Ca2MgCdSi4O12 (space group C2)
functional: DFT-LDA
ρ: 3.875 g/cm3
avg. NN distance rNN: 1.726 Å
unit-cell parameter a: 9.825 Å
b lattice parameter: 8.975 Å
c-axis length: 5.240 Å
β angle of the conventional unit cell: 104.8 degrees